Calculated properties

Compound, Space group, System, Theory, Remark, Result
anatase TiO2, I41/amd, interstitial As, r2SCAN with HSE06 band edges, a lower state may be missing; a charge may not be stable; a further charge may be stable, most positive stable charge 5 e
β-Si3N4, "P6_3/m, No. 176", "H on the N site, at the 2c position, 3 × Si at ⟨d⟩ = 1.73 Å", DD-RSH-CAM, -, most positive stable charge 2 e
wurtzite AlN, "P6_3mc, No. 186", Ni on the Al site, hybrid DFT (HSE06), this method missed its lab check, most positive stable charge 1 e; lowest stable net charge -2 e
an adatom of F on free-standing monolayer 1T-SnSe2, -, -, dielectric-dependent range-separated hybrid r2SCAN, a further charge may be stable; a charge is only barely stable, "stable charge state, max. 2 e; lower end of the range of stable charges -1 e"
zincblende AlP, -, Sb on the P site, r2SCAN with HSE06 band edges, -, most positive stable charge 1 e; lowest stable net charge 0.00 e
h-BN, -, Sr on the B site, DD-RSH-CAM, this method missed its lab check, most positive stable charge 1 e; lowest stable net charge -1 e
wurtzite GaN, -, P on the Ga site, hybrid DFT (HSE06), a further charge may be stable, most positive stable charge 2 e; lowest stable net charge 0.00 e
monoclinic As2Se3, -, B in an interstitial position, r2SCAN+rVV10 with HSE06 band edges, a charge may not be stable; a lower state may be missing, most positive stable charge 3 e
rutile SnO2, -, Mn on the Sn site, hybrid DFT (HSE06), the carriers may be the host's own; a charge may not be stable; this method missed its lab check, most positive stable charge 1 e
tetragonal perovskite BaTiO3, -, "P on the O site, at the 1b Wyckoff position with 2 Ti nearest neighbours, average distance 2.05 Å", r2SCAN with HSE06 band edges, the perfect host is probably unstable at 0 K; a further charge may be stable; this method missed its lab check, most positive stable charge 5 e; lowest stable net charge -1 e
N on S's site beside a vacancy of S in the same plane in free-standing monolayer 2H-MoS2, -, -, dielectric-dependent range-separated hybrid r2SCAN, -, "stable charge state, max. 1 e; lower end of the range of stable charges -1 e"
diamond-cubic Ge, "Fd-3m, No. 227", Cr at a substitutional site, DD-RSH-CAM, a further charge may be stable; this method missed its lab check, most positive stable charge 0.00 e
Si2CN4, "Aea2, No. 41", Cl in an interstitial position, r2SCAN with HSE06 band edges, a lower state may be missing, most positive stable charge 1 e; lowest stable net charge -1 e
W-substitutional Si in freestanding ML 2H-WSe2, -, -, hybrid DFT (HSE06), a charge is only barely stable, "stable charge state, max. 1 e; lower end of the range of stable charges -2 e"
cubic SrTiO3, -, Na on the Sr site, DD-RSH-CAM, this method missed its lab check, most positive stable charge 1 e; lowest stable net charge -1 e
scandium aluminum nitride ScAl7N8, "Cm, No. 8", "S on the N site, ordered alloy, Wyckoff position 2a, coordinated by 4 Al at an average distance of 1.94 Å", hybrid DFT (HSE06), a lower state may be missing; a further charge may be stable; this method missed its lab check, most positive stable charge 1 e; lowest stable net charge 0.00 e
zincblende AlSb, -, Mg on the Al site, r2SCAN+rVV10 with HSE06 band edges, this method missed its lab check, most positive stable charge 0.00 e; lowest stable net charge -1 e
Si2ON2, "Cmc2_1, No. 36", As on the O site, DD-RSH-CAM, a further charge may be stable; this method missed its lab check, most positive stable charge 3 e; lowest stable net charge -1 e
Al7BN8, "Cm, No. 8", "Mo on the B site, atomically ordered alloy", r2SCAN with HSE06 band edges, a further charge may be stable, most positive stable charge 3 e; lowest stable net charge -1 e
3C-SiC, -, Mg on the Si site, hybrid DFT (HSE06), -, most positive stable charge 1 e; lowest stable net charge -2 e
tetragonal PbTiO3, P4mm, "P on O's site, on the 1b site with 1 Ti neighbours at a mean 1.76 Å", r2SCAN with HSE06 band edges, a lower state may be missing; this method missed its lab check, most positive stable charge 7 e
B-Nb2O5, C2/c, P on Nb's site, r2SCAN with HSE06 band edges, the carriers may be the host's own; a charge may not be stable, most positive stable charge 4 e
ZB GaAs, -, Zn in an interstitial position, DD-RSH-CAM, a lower state may be missing; this method missed its lab check, most positive stable charge 2 e; lowest stable net charge 0.00 e
alpha-Al2O3, R-3c, Si on O's site, hybrid DFT (HSE06), -, most positive stable charge 6 e; lowest stable net charge -2 e